Calculated properties

With DFT (r2SCAN), we obtain for a neutral lead-site vacancy (site 2 of 3) in MgPb3Se2Te2 in #160 (32-atom cell, chemical potentials of the pure elements) a defect formation energy of 2.2 eV.

Calculations on a neutral nitrogen-site vacancy (next to 2 Ta and 2 Zr) in ZrTa2N4 in #63 (42-atom cell, chemical potentials of the pure elements) with PET-OMAD-S (machine-learned potential) yield a defect formation energy of 3.1 eV.

Calculations on a neutral O interstitial in Ni3Fe in Cm (32-atom cell, Ni-rich) with r2SCAN+rVV10 (remark: doubtful: it includes the strain energy of another functional's geometry) yield a defect formation energy of -0.2 eV.

Calculations on a neutral aluminum-site vacancy (site 1 of 4) in In2Al4N3P3 in #1 (24-atom cell, chemical potentials of the pure elements) with DFT (PBEsol) yield a defect formation energy of 0.6 eV.

Calculations on neutral antisite lithium on the bismuth sublattice in LiSn2BiSe4 in #10 (32-atom cell, chemical potentials of the pure elements) with PBEsol+SOC (remark: doubtful: it includes the strain energy of another functional's geometry) yield a defect formation energy of -0.8 eV.

With SevenNet-0 (machine-learned potential), we obtain for a neutral Al vacancy in NbPd5Al in P4/mmm (28-atom cell, from the pure elements) a defect formation energy of 2.8 eV.

With hybrid DFT (HSE06), we obtain for neutral interstitial boron in Ba3Cu4P4 in #164 (33-atom cell, chemical potentials of the pure elements) (remark: doubtful: it includes the strain energy of another functional's geometry) a defect formation energy of -0.5 eV.

Calculations on a neutral palladium-site vacancy in MgPd2Cu in #123 (32-atom cell, chemical potentials of the pure elements) with r2SCAN+SOC (remark: doubtful: it includes the strain energy of another functional's geometry) yield a defect formation energy of 1.5 eV.

Calculations on a neutral P vacancy in Mo4As3P in Pm (32-atom cell, from the pure elements) with PET-OMat-S (machine-learned potential) yield a defect formation energy of 3.2 eV.

Calculations on a neutral O interstitial in TiMo3S8 in Pmm2 (24-atom cell, from the pure elements) with OFR2 (remark: doubtful: it includes the strain energy of another functional's geometry) yield a defect formation energy of -0.3 eV.

Calculations on a neutral sulfur-site vacancy (site 1 of 3) in In2Ga2S5Se in #5 (30-atom cell, chemical potentials of the pure elements) with DFT (r2SCAN) yield a defect formation energy of 1.5 eV.

Calculations on a neutral chlorine-site vacancy in MgMnBi2S4Cl2 in #12 (30-atom cell, chemical potentials of the pure elements) with PET-OMat-S (machine-learned potential) (remark: not the ground state) yield a defect formation energy of 2.8 eV.